Computed values

rhombohedral La$_2$SeF$_2$Cl$_2$ [R$\bar{3}$m, rhombohedral] by rVV10 -> bulk modulus 44 GPa
rhombohedral ZnSnSSe [R$\bar{3}$m, rhombohedral] by GGA-PBEsol -> bulk modulus 71 GPa
cubic CaHe$_2$HfF$_6$ [Fm$\bar{3}$m, cubic] by PET-MAD-S 1.6 (machine-learned potential) -> bulk modulus 55 GPa
tetragonal BaLaCoSe$_4$ [I4mm, tetragonal] by GGA-PBEsol -> bulk modulus 55 GPa